Simulation summary

## In1 Sn1 Zr1 (space group Cmcm)
MACE-MPA-0 (machine-learned potential) results
formation energy: -0.34 eV per atom

## Sr2ZnNBi (space group P21/m)
DFT-PBEsol results
remark: doubtful: the gap is so narrow that the bands may be crossed or inverted
theoretical bandgap energy: 0.10 eV